Task: estimate the r2SCAN+D3(BJ)-ATM result for a Ge substitutional on Mg (GeMg) in LiNbO3-type TiMgO3 (1 out of 8).
Answer: substitution energy 5.4 eV

Task: estimate the DFT-LDA result for the (111) facet of cubic Co [Fm-3m, cubic] (14.0 Å thick) (remark: doubtful: it includes the strain energy of another functional's geometry).
Answer: surface energy 2.7 J/m2
Experimentally, Co (Fm-3m) has a mean surface energy of 1.95 J/m² (solid-vapour, near melting point).

Task: estimate the DFT-LDA result for the (110) facet of cubic NiInSb [F-43m, cubic] (4.4 Å thick) (remark: doubtful).
Answer: work function 4.4 eV

Q: What does vdW-DF-cx give for a Pb substitutional on Mo (PbMo) (site 2 of 3) in rhombohedral Mo5Ti2 [R-3m, rhombohedral] (1 out of 20) (remark: doubtful: it includes the strain energy of another functional's geometry)?
A: The substitution energy is 2.0 eV.

Q: What does revM06 give for K2Sb2STe3 [P1]?
A: The calculated band gap is 3.0 eV.

Task: estimate the rVV10 result for a neutral Ta-on-Mo antisite in TaMoS3Se [P-3m1] (36-atom cell).
Answer: density of states within about 0.4 eV of the Fermi level 0.444 states/eV per atom

Q: What does HSE03 give for the (001) facet of orthorhombic Co2IrCr [Cmcm, orthorhombic] (4.0 Å thick)?
A: The calculated band gap is 0.0 eV.

Task: estimate the HSE result for the (100) surface of Sr2Zn3As2O2 [I4/mmm] (6.1 Å film).
Answer: mean distance to the nearest neighbour 2.326 Å, distance between the film's outermost nuclei 4.565 Å and shortest distance between two atoms 2.007 Å

Q: What does GGA-PBEsol give for orthorhombic CuYO3 [Pbcm, orthorhombic]?
A: The energy of formation is -2.1 eV/atom.

Task: estimate the GGA-PBEsol result for monoclinic Ga6In3TlMg6 [C2, monoclinic].
Answer: density of states within about 0.4 eV of the Fermi level 0.391 states/eV per atom and energy of mixing from Mg3In2Ga3 and Mg3Tl2Ga3 in the Immm structure 2.061 meV/atom

Task: estimate the r2SCAN+SOC result for a S substitutional on N (SN) (site 1 of 2) in hexagonal Hf4SiN3 [P63/mmc, hexagonal] (1 out of 18) (remark: doubtful: the k-mesh, or the interpolation on it, may be too coarse).
Answer: density of states within about 0.4 eV of the Fermi level 0.356 states/eV per atom

Task: estimate the HSE result for orthorhombic Ni7Mo [Amm2, orthorhombic].
Answer: density of states within about 0.4 eV of the Fermi level 0.673 states/eV per atom

Task: estimate the r2SCAN+SOC result for the (110) facet of tetragonal TiZr2HfN4 [P4mm, tetragonal] (4.5 Å thick).
Answer: work function 2.7 eV

Q: What does BEEF-vdW give for monoclinic Pt3PdCo4 [Cm, monoclinic]?
A: The net moment is 1.1 μB/atom.

Task: estimate the MACE-MPA-0 (machine-learned potential) result for orthorhombic GaCu2Ca2 [Immm, orthorhombic].
Answer: energy of formation -0.3 eV/atom

Task: estimate the TASK result for the (100) facet of orthorhombic ZrSbSe [Immm, orthorhombic] (3.8 Å thick).
Answer: work function 3.6 eV

Q: What does rVV10 give for trigonal FeTaTe2 [P3m1, trigonal]?
A: The bulk modulus is 48 GPa.

Q: What does r2SCAN+D3(BJ) give for the (100) surface of Mg3Pt7 [C2/m] (20.8 Å film)?
A: The work function is 4.1 eV.

Q: What does GFN1-xTB (tight binding) give for monoclinic Ge13Si3 [Cm, monoclinic]?
A: The calculated gap between filled and empty levels is 0.136 eV.

Task: estimate the r²SCAN result for a Mn substitutional on Ag (MnAg) (next to 3 Ag and 5 Te) in triclinic Ag2Te2Se [P-1, triclinic] (1 out of 12) (remark: doubtful: the moment doesn't fit the electron count, so bands are partly filled on this k-mesh).
Answer: net spin moment of the cell 4.223 μB and largest spin moment on one atom 4.164 μB

Task: estimate the r²SCAN result for monoclinic Tl6Sr3AsP5 [Cm, monoclinic].
Answer: density 6.722 g/cm³, mean distance to the nearest neighbour 2.791 Å, lattice constant a 7.371 Å, lattice constant b 12.77 Å, lattice constant c 9.352 Å and β of the conventional cell 105.2 °

Task: estimate the r2SCAN+D3(BJ) result for monoclinic W3TaS7Se [Pm, monoclinic].
Answer: density of states within about 0.4 eV of the Fermi level 0.243 states/eV per atom

Q: What does HSE give for the (100) facet of orthorhombic Pt3Ti3Ge2Si [Imm2, orthorhombic] (8.3 Å thick) (remark: doubtful: it includes the strain energy of another functional's geometry)?
A: The surface energy is 2.2 J/m2.

Q: What does r²SCAN give for a (100)-oriented slab of Al5Ni2Ti (about 8 Å thick, orientation given in the ordered crystal's axes, with ruthenium in place of the outermost aluminum)?
A: The work function is 4.7 eV.